- amorphous InGaZnO4 of low density (5.53 g/cm³), O atom (bonded to 1 In, 1 Ga and 1 Zn; 2.74 Å from the defect) at an O vacancy holding two H (charge +2; as one H on metal and a hydroxyl; the missing O was bonded to 1 Ga and 2 Zn; nearest metals Ga at 2.1 Å, Zn at 2.2 Å, Zn at 2.5 Å, Zn at 3.3 Å and Ga at 3.9 Å): DFT (r2SCAN) (remark: not checked against measurements; a learned potential made the glass; without the cell's charged background, about 0.2 eV higher per unit of positive charge; with the core hole its sign may differ) O 1s XPS binding energy shift (initial-state approximation) referenced to the mean of all O sites in the defect-free film 0.11 eV, initial-state oxygen 1s core-electron binding energy minus that of the same atom without the defect 0.37 eV